DFT results

compound	space group	case	functional	remark	E_f [eV]
TaNbAsP	Imm2	neutral Ta vacancy, 36-atom cell, from the pure elements	MACE-MPA-0 (machine-learned potential)	-	2.31
CdZn2STe2	Cm	neutral sulfur monovacancy, vs. pure elements, 36 atoms/cell	GGA-PBEsol	-	2.94
KNaTe	Pnma	neutral Te vacancy, 24-atom cell, from the pure elements	GGA-PBE	-	3.71
SnGeSSe	R3m	neutral selenium self-interstitial, vs. pure elements, 28 atoms/cell	r²SCAN	-	1.36
ReMoO6	P4mm	neutral oxygen monovacancy (next to 1 Mo and 1 Re), vs. pure elements, 32 atoms/cell	r²SCAN	doubtful	3.31
hexagonal GaN	-	neutral nitrogen monovacancy, N-rich environment, 36 atoms per supercell	PET-OMat-S (machine-learned potential)	-	2.82
MoSi4C5	P3m1	neutral molybdenum monovacancy, vs. pure elements, 40 atoms/cell	GGA-PBEsol	-	2.90
InGaSeTe	P-6m2	neutral Ga-on-In antisite, 32-atom cell, from the pure elements	PBE+D3(BJ)	-	-0.18
Na2NBr	P-6m2	neutral helium in an interstitial position, vs. pure elements, 32 atoms/cell	PET-OMat-S (machine-learned potential)	-	0.06
YSc2InN4	R3m	neutral Sc-on-Y antisite, 32-atom cell, from the pure elements	r²SCAN	doubtful: it includes the strain energy of another functional's geometry	-0.31
Tl2Ga2SeTe3	Fmm2	neutral Se vacancy, 32-atom cell, from the pure elements	GGA-PBEsol	-	2.16
MgAl2O4	Imma	neutral Mg vacancy, 28-atom cell, from the pure elements	SevenNet-0 (machine-learned potential)	-	8.26
SiC3	R3m	neutral carbon-on-silicon antisite defect, -0.75% biaxial strain in the (0001) plane (cubic {111}), 28-atom supercell, Si-rich conditions	TPSS	doubtful: it includes the strain energy of another functional's geometry	-0.34
RuNi2AgAl4	P4/mmm	neutral nickel-on-silver antisite defect, vs. pure elements, 32 atoms/cell	LDA	-	-1.35
Ge7S2SeTe4	Cm	neutral tellurium monovacancy (site 4 of 4), vs. pure elements, 42 atoms/cell	GGA-PBE	-	2.23
Ba2AlTaO6	P4/mmm	neutral tantalum monovacancy, vs. pure elements, 40 atoms/cell	LDA	doubtful: it includes the strain energy of another functional's geometry	15.82